Calculated properties

crystal & case & theory & remark & result \\
\hline
LaF3(0001) & ligand transfer F* + Ga(NMe2)3 → NMe2* + GaF(NMe2)2, which hands NMe2 to a top La atom (originally bonded to 9 F), 1.33 nm² cell & HSE06-D3(BJ)//r²SCAN+rVV10 & r2SCAN+rVV10 missed its lab check on barriers; a higher saddle may lie on the way; a lower path may exist & activation barrier (from the adsorbed state) 1.70 eV; transition-state energy (relative to the separated reactants) -0.20 eV; reverse barrier (from the adsorbed products) 0.25 eV; overall barrier (largest rise from any state to a later one, desorption included) 2.98 eV \\
a-InGaZnO$_{4}$ (cooling rate 3 K/ps) & O vacancy (charge +1; the missing O was bonded to 3 Ga; nearest metals Ga at 1.9 Å, Ga at 1.9 Å, Ga at 2.2 Å, Ga at 2.9 Å and Zn at 3.4 Å) & HSE06 & not checked against measurements; a learned potential made the glass & energy relative to the mean of the two neighbouring charge states (positive if this form is never stable) 1.96 eV \\